| Compound | Space group | Case | Functional | D(E) averaged from about 0.4 eV below to about 0.4 eV above EF [states/eV per atom] |
|---|---|---|---|---|
| ordered Ga2.5Al1.5N3P | Cm, No. 8 | C_P defect (next to 3 Al and 1 Ga), sublattice concentration 1/4 | GGA-PBEsol | 0.059 |